* ordered Ge0.5Si0.5C (P-6m2, No. 187): r2SCAN+D3(BJ) lattice constant a 3.147 Å, lattice constant c 6.987 Å, density 3.457 g/cm³, mean distance to the nearest neighbour 1.817 Å, shortest distance from Si to its first shell of neighbours 1.817 Å, longest distance from Si to its first shell of neighbours 1.817 Å